Rb2CaZn2Se2S2 (Cm) was studied in HSE06 (remark: doubtful), where its hole conductivity effective mass (directional harmonic mean) equals 0.862 m_e.
Within PBEsol, the Al₂Mn(010) surface (Fddd) (thickness t = 3.9 Å) is found to have a net spin moment of 0.92 μ_B/atom.
Within PBEsol, Mg substituting for Ti in TiTa2Sb (P42/mmc) (1 in 8) is found to have a D(E) averaged from about 0.4 eV below to about 0.4 eV above EF of 0.896 states/eV per atom.
A neutral Ca vacancy (next to 6 Au, 2 Ca and 6 Sn) in Ca2Au3Sn2 (C2/m) (42-atom cell) was studied in r2SCAN, where its average outward breathing displacement of the defect's nearest neighbours equals -0.043 Å and its largest displacement of a host atom equals 0.260 Å.
Within HISS+SOC, the AlSb(100) surface (P4₂/mnm) (thickness t = 15.0 Å) is found to have a CBM depth below vacuum of 4.67 eV. Experiment gives AlSb (zincblende, F-43m) an electron affinity of 3.65 eV.
the AlCCrTa(101̄0) surface (P6₃mc) (thickness t = 5.1 Å) was studied in PBEsol (remark: doubtful), where its spin polarization near EF equals 19.89 %.
A phosphorus-on-tellurium substitution (4-fold site) in Sc₃Te₄ (P1̄) (substituted fraction x = 1/20) was studied in PBEsol, where its substitutional energy equals 0.40 eV.
the CMo₂(110) surface (Pbcn) (thickness t = 3.7 Å) was studied in PBEsol, where its D(E) averaged from about 0.2 eV below to about 0.2 eV above EF equals 1.034 states/eV per atom.
Rh₂W (Fmmm) was studied in HISS+SOC, where its D(E) averaged from about 0.4 eV below to about 0.4 eV above EF equals 0.496 states/eV per atom.
A neutral platinum-on-europium antisite defect in EuPtSi (P2₁3) (periodic cell with 24 atoms) was studied in PBEsol, where its D(E) averaged from about 0.4 eV below to about 0.4 eV above EF equals 2.404 states/eV per atom, its spin polarization near EF equals 86.88 %, its total spin magnetic moment of the cell equals 47.72 Bohr magnetons and its max. atomic spin moment ms equals 6.746 Bohr magnetons.
Within PBEsol+D3(BJ), the CdSTe₂Zn₂(112̄0) surface (P3m1) (thickness t = 4.2 Å) (remark: doubtful: it includes the strain energy of another functional's geometry) is found to have a surface energy σ of 0.53 J m-2.
Within GW (G0W0@PBE), a 2D form of S₆Sn₂Zr (P3̄1m) (1 monolayer) is found to have a calculated energy band gap of 2.41 eV.
FePd3 (C2/m) was studied in PBEsol (remark: doubtful: it relaxed to a cell whose proportions differ from the given one's by over 8%), where its D(E) averaged from about 0.4 eV below to about 0.4 eV above EF equals 0.897 states/eV per atom, its spin polarization near EF equals -36.37 % and its max. atomic spin moment ms equals 3.294 Bohr magnetons. When FePd3 (Cu3Au type, Pm-3m) is measured, the ordered moment is 2.72 μB (for Fe, ordered state).
IrNi4 (I4/m) was studied in HSE06, where its calculated energy band gap equals 0.00 eV.
Co₂Fe₃Ni₃ (P4mm) was studied in r2SCAN, where its net spin moment equals 1.76 μ_B/atom.
Within HSE06, the FeScZr₂(110) surface (Pnma) (thickness t = 7.7 Å) is found to have a D(E) averaged from about 0.2 eV below to about 0.2 eV above EF of 0.694 states/eV per atom.